Computed values

dissociative attachment process e + B(GeH₃)Cl₂ → Cl⁻ + B(GeH₃)Cl in the gas phase; r²SCAN-D4//ωB97X-D3(BJ) (remark: not checked against measurements); thermochemical onset at 0 K 1.40 eV
gas-phase dissociative ionization e⁻ + AlCl2(NEt2) → AlCl(NEt2)⁺ + Cl + 2 e⁻; PBE0-D3(BJ)//ωB97X-D3(BJ) (remark: not checked against measurements); thermochemical onset at 0 K 11.43 eV